Simulation summary

Formula & Symmetry & Theory & E_f [eV atom⁻¹] \\
\hline
SnAlCaH & P3m1 & LDA & -0.5 \\
Nb6V4CrFe & C2/m & HSE06 & 0.2 \\
In2RaBr6 & R3 & PET-MAD-S 1.6+D3(BJ) (machine-learned potential) & -1.5 \\
HgBa2AsSb & P2_1/m & PBEsol & -0.9 \\